Calculations on Pd4Se5S3 (R3) with TPSS (remark: doubtful: it includes the strain energy of another functional's geometry) yield a mixing enthalpy with respect to Pa-3 PdSe2 and Pa-3 PdS2 of 18.43 meV atom⁻¹. With DFT (PBEsol), we obtain for PdSeS (P213) (remark: doubtful: the cell and its end members may not have kept one structure) a mixing enthalpy with respect to Pa-3 PdSe2 and Pa-3 PdS2 of 20.13 meV atom⁻¹.